Simulation summary

Formula, Space group, System, Functional, Remark, Surface energy γ [J m-2]
Pb3Sn2S3Se2, "I4mm, No. 107", "(110) slab, 11.8 Å film", r²SCAN+rVV10, -, 0.25
MnNi3Ga, C2/c, "(010) surface, 12.9 Å film", HSE, doubtful: it includes the strain energy of another functional's geometry, 1.82
TiRu2Pt2Al3, "P4mm, No. 99", "(110) slab, 10.9 Å film", SOGGA, doubtful: it includes the strain energy of another functional's geometry, 2.06
Cd4HgTe5, I-4m2, "(100) surface, 6.9 Å film", r²SCAN+D3(BJ)-ATM, doubtful: it includes the strain energy of another functional's geometry, 0.35